DFT results

compound & space group & case & theory & result \\
\hline
triclinic ordered GeSe₀.₇₅S₀.₂₅ & #2 & As atom occupying a S lattice site, chemically ordered alloy & DD-RSH-CAM & distance from the As atom to its nearest neighbour, Ge (charge 0) 2.52 Å; displacement of the As atom from the lattice site (charge 0) 0.28 Å; distance from the As atom to its nearest neighbour, Ge (charge -1) 2.53 Å; displacement of the As atom from the lattice site (charge -1) 0.18 Å \\
germanium-I & - & As interstitial defect & DD-RSH-CAM & distance from the As atom to its nearest neighbour, Ge (charge +1) 2.42 Å; distance from the As atom to its nearest neighbour, Ge (charge -1) 2.29 Å \\